Simulation summary

| Compound | Symmetry | System | Method | Remark | Result |
|---|---|---|---|---|---|
| ZrTiTe4 | P2/m | scandium substitutional on zirconium (Sc_Zr), 1-in-4 replacement | LDA | doubtful: it includes the strain energy of another functional's geometry | ΔE_sub -0.4 eV |
| In4N2AsSb | Pmm2 | neutral antimony vacancy defect (v_Sb), 32-atom host supercell | GGA-PBEsol | - | DOS within ~0.4 eV of EF 0.222 states/eV per atom |
| La2SnO5 | Pbam | hydrogen substitutional on oxygen (H_O) (next to 4 La), 1-in-20 replacement | GGA-PBEsol | - | calculated largest gap near EF 2.176 eV; calculated electronic gap between occupied and empty levels 0.000 eV |
| Zr3Ta2C5 | C2/m | - | HSE06 | - | calculated Eg 0.0 eV |